formula; space group; case; method; remark; enthalpy of formation [eV atom⁻¹]; observed
AgYbGe; P-62m; -; HSE06; -; -0.4; -
HfZrTaTe2Se4; Cm; -; rVV10; -; -0.9; -
CdMgSeTe; I2₁2₁2₁; -; HSE06; doubtful: it includes the strain energy of another functional's geometry; -0.9; -
Cs2CuAs; Cmcm; -; optB88-vdW; doubtful: it includes the strain energy of another functional's geometry; -0.4; -
SnSi6Ge5; P1; -; LDA; doubtful: it includes the strain energy of another functional's geometry; 0.2; -
ScLuY₂O₆; P2₁/c; -; HSE06; -; -3.7; -
PtZrSSe₃; Cm; -; r2SCAN+D3(BJ); -; -1.0; -
Bi₃Ca₄SbO₁₄; C2/m; -; SevenNet-0 (machine-learned potential); -; -1.8; -
Ni₆Si₇Ge; Pm; -; PBEsol; -; -0.4; -
Si₂GeC₂; Cm; -; PBEsol; -; 0.1; -
Al₃Cu₂Rh; P-3m1; -; PBEsol; -; -0.5; -
Ga₃AgPt₂Pd₂La₂; I2₁2₁2₁; -; PET-OMat-S (machine-learned potential); -; -0.8; -
PdTa₂; P4/nmm; -; MS1; doubtful: it includes the strain energy of another functional's geometry; -0.3; -
Al₂MoTi₃; P-3m1; -; MACE-MPA-0 (machine-learned potential); -; -0.4; -
β-K2SO4-type Ba₂SiO₄; -; -; LDA; doubtful: it includes the strain energy of another functional's geometry; -3.3; formation enthalpy -544.8 kcal/mol
TiRhCuSn; F-43m; -; HSE06; doubtful: it includes the strain energy of another functional's geometry; -0.6; -
LiK₅Sb₂; R-3m; -; PET-OMAD-S+D3(BJ) (machine-learned potential); -; -0.5; -
YAsSe; Pnma; -; vdW-DF; doubtful: it includes the strain energy of another functional's geometry; -1.4; -
TaTi4C5; I4/m; -; PBEsol; -; -0.9; -
Ba5Cd6; P-6m2; -; r2SCAN-L; doubtful: it includes the strain energy of another functional's geometry; -0.3; -
Rh₂Ti₂Y; I4/mmm; -; r2SCAN+SOC; doubtful: it includes the strain energy of another functional's geometry; -0.7; -
MoHfCN; P31m; -; LDA; doubtful: it includes the strain energy of another functional's geometry; -0.7; -
Na2HgSnSe4; I-4; -; PBEsol; -; -0.6; -
Co3IrSb4P4; P1; -; HSE06; -; -0.4; -
NbInO₃; R-3; freestanding sheet, 1 monolayer; r2SCAN; doubtful: it includes the strain energy of another functional's geometry; -2.3; -
Co₅FeTi₇; Cm; -; SevenNet-0 (machine-learned potential); -; -0.4; -
Fe5PtPd3Ni; P4mm; -; r2SCAN+rVV10; doubtful: it includes the strain energy of another functional's geometry; -0.1; -
Ni₂Pt₇Co₂Fe₃; P4/mmm; -; PBEsol; -; -0.1; -
Ag₃PSe₄; Pmn2₁; -; SCAN; doubtful: it includes the strain energy of another functional's geometry; -0.1; -
Zn₃YCa₂; P4/mmm; -; r2SCAN+SOC; doubtful: it includes the strain energy of another functional's geometry; -0.3; -
CuSc₅Se₅S₃; Cm; -; LDA; doubtful: it includes the strain energy of another functional's geometry; -1.7; -
Zn₂Zr₃La₂; R3m; -; r2SCAN; -; -0.1; -